- SiO2/Si(001) stack (structure 2), Si atom (bonded to 1 F at 1.60 Å, 1 O at 1.64 Å and 2 Si at 2.35 to 2.37 Å; bonded to the added F; 2.7 Å into the Si from the interface) at a regular Si-Si bond with added 2 F (charge 0; 1.1 Å into the Si from the interface) in a stack: PBEsol ΔSCF on HSE06 geometries (remark: atoms' shifts narrowly missed their lab check; one small model of the interface; the frozen core made Si's shifts 12% too large in test molecules) ΔEB(Si 2p) relative to the same atom in the defect-free system 0.89 eV, ΔEB^initial(Si 2p) vs. the same atom without the defect 0.45 eV, final-state contribution to the Si 2p core-level shift relative to the same atom without the defect 0.44 eV